4H-carborundum, molybdenum interstitial, 4H polytype, charge +1, spin 1/2, about C3v symmetry, nucleus: Mo with 6 Si at 2.19 to 2.57 Å and 6 C at 2.19 to 2.31 Å, part of the defect and with the most spin / PBEsol on HSE06 geometries (remark: transition-metal guests' couplings missed their lab check; the orbital term is left out, and may be large) / isotropic hyperfine coupling constant a$_{iso}$ of ⁹⁵Mo 36.3 MHz / anisotropic ⁹⁵Mo hyperfine constant b (A∥ = a + 2b) -17.7 MHz